DFT results

crystal & space group & case & theory & remark & result \\
\hline
CdIn$_2$SiO$_6$ & R3 & +1.5% uniaxial deformation along [0001] & PBEsol & - & energy relative to the unstrained cell 1.474 meV/atom; uniaxial stress, positive in tension 3.019 GPa \\
Ga$_2$Al$_2$BAs$_5$ & R3m & -3.6% uniaxial deformation along [0001] & GFN1-xTB (tight binding) & - & energy relative to the unstrained cell 10.43 meV/atom; uniaxial stress, positive in tension -4.388 GPa \\
Ba$_6$Se$_4$S & C2/m & (100)-plane biaxial strain: +1% & PET-OMat-S (machine-learned potential) & - & energy relative to the unstrained cell 1.268 meV/atom; mean in-plane stress, positive in tension 0.506 GPa \\
Sb$_2$AsS$_2$ & C2/m & (100) in-plane biaxial strain of +4.5%, no out-of-plane cell relaxation & rVV10 & - & energy relative to the unstrained cell 26.21 meV/atom; mean in-plane stress, positive in tension 3.226 GPa \\
Hg2Be3Se3Te2 & Cm & +2% uniaxial strain along [010] & SevenNet-0 (machine-learned potential) & - & energy relative to the unstrained cell 1.392 meV/atom; uniaxial stress, positive in tension 0.916 GPa \\
Mg2RhCuO6 & R3 & +2% uniaxial strain along [11-20] & PBEsol & - & energy relative to the unstrained cell 2.123 meV/atom; uniaxial stress, positive in tension 3.555 GPa \\
V3Co & Pm-3n & +1% uniaxial strain along [110] & HSE06 & - & energy relative to the unstrained cell 1.092 meV/atom; uniaxial stress, positive in tension 2.947 GPa \\
In8As7Sb & R3 & +3% uniaxial strain along [11-20], other dimensions held & SevenNet-0 (machine-learned potential) & - & energy relative to the unstrained cell 4.674 meV/atom; uniaxial stress, positive in tension 1.738 GPa \\
RbKBrI & P4/mmm & (110)-plane biaxial strain: -0.8% & LDA & - & energy relative to the unstrained cell 0.726 meV/atom; mean in-plane stress, positive in tension -0.381 GPa \\
kesterite CZTSe & I$\bar{4}$ & under uniaxial strain of -3% in the [100] direction, other dimensions fixed & PET-OMat-S (machine-learned potential) & - & energy relative to the unstrained cell 5.147 meV/atom; uniaxial stress, positive in tension -2.327 GPa \\
CoFe3Ni4 & P4/mmm & +3% shear strain between [100] and [001] & EAM (force field) & - & energy relative to the unstrained cell 3.345 meV/atom; shear stress 3.188 GPa \\
Hf$_2$FeCo$_6$ & C2/m & (010) in-plane biaxial strain of +3%, no out-of-plane cell relaxation & PBEsol & doubtful & energy relative to the unstrained cell 29.27 meV/atom \\
Na$_2$AuGaF$_6$ & C2/m & (100) in-plane biaxial strain of +1%, no out-of-plane cell relaxation & PBEsol & - & energy relative to the unstrained cell 0.120 meV/atom; mean in-plane stress, positive in tension 0.648 GPa \\
Ca$_2$Pd$_3$AgGa$_4$ & P$\bar{4}$m2 & (001) in-plane biaxial strain of +1%, no out-of-plane cell relaxation & PET-OMAD-S (machine-learned potential) & - & energy relative to the unstrained cell 1.921 meV/atom; mean in-plane stress, positive in tension 1.601 GPa \\
Ti4Mo & I4/m & +1.5% uniaxial strain along [100] & EAM (force field) & - & energy relative to the unstrained cell 0.953 meV/atom; uniaxial stress, positive in tension 1.153 GPa \\
In$_3$Ga$_4$SbAs$_6$ & Cm & (001)-plane biaxial strain: +1% & PET-OMat-S (machine-learned potential) & - & energy relative to the unstrained cell 1.793 meV/atom; mean in-plane stress, positive in tension 1.056 GPa \\